First-principles data

According to r²SCAN, the (201) surface of Ba3Fe2O8 (C2/m) has a surface energy σ of 0.53 J m-2.
According to r²SCAN, the (010) surface plane of La₂HfO₅ (lanthanum hafnium oxide) (P2₁/c, monoclinic) has a surface energy σ of 1.08 J m-2.